Calculated properties

Ti<sub>4</sub>V<sub>2</sub>C<sub>3</sub> (titanium vanadium carbide) (space group P31m, trigonal) by SCAN => formation energy per atom -0.6 eV atom⁻¹
MoP (space group P-6m2), +2.4% uniaxial strain along [1-100], other dimensions held by PET-MAD-S 1.6 (machine-learned potential) => lowest zone-center optical phonon frequency (negative if imaginary) 328.9 1/cm
CsKBe<sub>2</sub>Br<sub>6</sub> (cesium potassium beryllium bromide) (space group Cm, monoclinic), (100) in-plane biaxial strain of -0.75% by SevenNet-l3i5 (machine-learned potential) => atomic volume 35 A^3/atom
wurtzite BeTe, (11-20) in-plane biaxial strain of +0.75% by PET-OMat-S (machine-learned potential) => atomic volume 23 A^3/atom
FrCs<sub>3</sub>Cl<sub>4</sub> (francium cesium chloride) (space group Cmmm, orthorhombic) by N12 (remark: without LO-TO splitting) => highest optical phonon frequency at Γ 141 1/cm
intermetallic ScPdGa (space group P-6m2, hexagonal) by HSE06 hybrid DFT => lowest zone-center optical phonon frequency (negative if imaginary) 105.2 1/cm
YBiV<sub>2</sub>O<sub>8</sub> (yttrium bismuth vanadium oxide) (space group I-4m2, tetragonal) by AM05 => atomic volume 14 A^3/atom
Fe<sub>4</sub>AlGaB<sub>4</sub> (iron aluminum gallium boride) (space group C2/m, monoclinic) by TPSS => density of states N(E) averaged over approximately E<sub>F</sub> ± 0.4 eV 0.355 states/eV per atom, degree of spin polarisation around E<sub>F</sub> -4.73 %, largest local spin magnetic moment μ<sub>spin</sub> 1.414 μ_B